First-principles data

## orthorhombic dicobalt phosphide
DFT-r2SCAN results
calculated density: 7.75 g/cm^3
energy relative to competing phases: 50 meV/atom
atomization energy per atom: 4.69 eV per atom
Fermi-level density of states: 0.26 per eV per atom
experimental value: density 7.55 g/cm³ (theoretical density)

## Bi2Th3O7Se2 (P-3m1)
r2SCAN+rVV10 results
calculated density: 9.18 g/cm^3
energy relative to competing phases: 23 meV/atom
atomization energy per atom: 6.52 eV per atom

## theta-tantalum(III) nitride
DFT-PBE results
calculated density: 14.82 g/cm^3
energy relative to competing phases: -59 meV/atom
atomization energy per atom: 7.84 eV per atom
Fermi-level density of states: 0.03 per eV per atom
experimental value: TaN (hexagonal, P-62m): cohesive energy 7.8 eV per atom (atomization enthalpy at 298 K, thermochemical cycle); TaN (phase not stated): density 14.4 g/cm³

## Hf3Ni3Sb4 (hafnium nickel antimonide) (R3m, #160)
r2SCAN+rVV10 results
calculated density: 9.30 g/cm^3
energy relative to competing phases: 107 meV/atom
atomization energy per atom: 5.14 eV per atom
Fermi-level density of states: 0.30 per eV per atom

## KLaSiSe4 (P21, #4)
r2SCAN+rVV10 results
calculated density: 4.31 g/cm^3
energy relative to competing phases: -43 meV/atom
atomization energy per atom: 4.47 eV per atom

## Ta5Si3B (P63/mcm, #193)
DFT-r2SCAN results
calculated density: 12.69 g/cm^3
energy relative to competing phases: 10 meV/atom
atomization energy per atom: 7.34 eV per atom
Fermi-level density of states: 0.39 per eV per atom

## CsP2O4N (Cm, #8)
DFT-r2SCAN results
calculated density: 3.47 g/cm^3
energy relative to competing phases: 9 meV/atom
atomization energy per atom: 4.96 eV per atom

## Rb4Pb4Sn5 (I4)
DFT-PBE results
calculated density: 4.95 g/cm^3
energy relative to competing phases: -20 meV/atom
atomization energy per atom: 2.56 eV per atom

## Na3Cr5O8 (R-3m)
r2SCAN+U results
calculated density: 4.52 g/cm^3
energy relative to competing phases: 32 meV/atom
Fermi-level density of states: 0.02 per eV per atom

## YAcF6 (P21/m)
r2SCAN+rVV10 results
calculated density: 6.55 g/cm^3
atomization energy per atom: 6.24 eV per atom

## intermetallic SrCdTl (Pnma, #62)
DFT-r2SCAN results
calculated density: 7.52 g/cm^3
energy relative to competing phases: -27 meV/atom
atomization energy per atom: 2.09 eV per atom
Fermi-level density of states: 0.43 per eV per atom

## Mg2HfO4 (Imma)
DFT-r2SCAN results
calculated density: 5.90 g/cm^3
energy relative to competing phases: 66 meV/atom
atomization energy per atom: 6.28 eV per atom

## AgInGeS4 (I-4)
r2SCAN+rVV10 results
calculated density: 4.16 g/cm^3
atomization energy per atom: 3.66 eV per atom

## NiB (Cmcm)
DFT-PBE results
calculated density: 7.13 g/cm^3
energy relative to competing phases: 4 meV/atom
atomization energy per atom: 5.75 eV per atom
Fermi-level density of states: 0.29 per eV per atom
experimental value: density 7.13 g/cm³ (CrB type)

## pyrite-type palladium diarsenide
DFT-r2SCAN results
calculated density: 7.77 g/cm^3
energy relative to competing phases: -101 meV/atom
atomization energy per atom: 3.63 eV per atom
Fermi-level density of states: 0.15 per eV per atom
experimental value: density 7.935 g/cm³ (pyrite, 298 K)

## Ni2Mn5O12 (nickel manganese oxide) (C2/m, #12)
DFT-PBE results
calculated density: 4.75 g/cm^3
atomization energy per atom: 4.96 eV per atom

## U4ON3 (Pm-3m, #221)
DFT-r2SCAN results
calculated density: 14.46 g/cm^3
Fermi-level density of states: 1.14 per eV per atom

## Li2PdH4 (lithium palladium hydride) (I4/mmm, #139)
DFT-PBE results
calculated density: 3.10 g/cm^3
atomization energy per atom: 2.59 eV per atom

## CaCu2O4 (I41/a)
DFT-PBE results
calculated density: 4.82 g/cm^3
energy relative to competing phases: -53 meV/atom
atomization energy per atom: 4.36 eV per atom

## Mn6Ge11O28 (P-1)
r2SCAN+U results
calculated density: 5.37 g/cm^3
energy relative to competing phases: 25 meV/atom

## intermetallic AuCdAl (P4/nmm, #129)
DFT-r2SCAN results
calculated density: 9.15 g/cm^3
energy relative to competing phases: 15 meV/atom
atomization energy per atom: 3.02 eV per atom
Fermi-level density of states: 0.34 per eV per atom

## LaTi2Ge2 (lanthanum titanium germanide) (I4/mmm, #139)
r2SCAN+rVV10 results
calculated density: 6.10 g/cm^3
energy relative to competing phases: 54 meV/atom
atomization energy per atom: 5.23 eV per atom
Fermi-level density of states: 0.47 per eV per atom

## CsBiCl6 (cesium bismuth chloride) (Fm-3m, #225)
r2SCAN+rVV10 results
calculated density: 2.26 g/cm^3
energy relative to competing phases: 234 meV/atom
atomization energy per atom: 2.47 eV per atom

## BaCu2Se2 (I4/mmm)
DFT-r2SCAN results
calculated density: 6.52 g/cm^3
energy relative to competing phases: 28 meV/atom
atomization energy per atom: 4.00 eV per atom

## AlOF (aluminum fluoride oxide) (Pnma, #62)
DFT-r2SCAN results
calculated density: 3.41 g/cm^3
energy relative to competing phases: 75 meV/atom
atomization energy per atom: 5.92 eV per atom

## intermetallic Lu2Rh15In2 (R-3m, #166)
DFT-r2SCAN results
calculated density: 11.59 g/cm^3
energy relative to competing phases: 150 meV/atom
atomization energy per atom: 5.22 eV per atom
Fermi-level density of states: 1.19 per eV per atom

## Co9P (cobalt phosphide) (C2/m, #12)
DFT-r2SCAN results
calculated density: 8.66 g/cm^3
Fermi-level density of states: 0.733 per eV per atom

## ZnBe3Se4 (zinc beryllium selenide) (P-43m, #215)
r2SCAN+rVV10 results
calculated density: 4.61 g/cm^3
energy relative to competing phases: 24 meV/atom
atomization energy per atom: 3.91 eV per atom

## Li13Co6RuO20 (Cm)
r2SCAN+U results
calculated density: 4.41 g/cm^3
energy relative to competing phases: 43 meV/atom

## Y2Cr2O7 (I41/a)
r2SCAN+U results
calculated density: 5.32 g/cm^3
energy relative to competing phases: 38 meV/atom

## Na5Ru3O10 (sodium ruthenium oxide) (C2/m, #12)
DFT-r2SCAN results
calculated density: 4.20 g/cm^3
energy relative to competing phases: 54 meV/atom
atomization energy per atom: 4.37 eV per atom

## PbLuCuSe3 (lead lutetium copper selenide) (Cmcm, #63)
r2SCAN+rVV10 results
calculated density: 8.18 g/cm^3
energy relative to competing phases: -12 meV/atom
atomization energy per atom: 4.47 eV per atom
experimental value: PbLuCuSe3 (orthorhombic): density 8.09 g/cm³ (calculated from X-ray cell)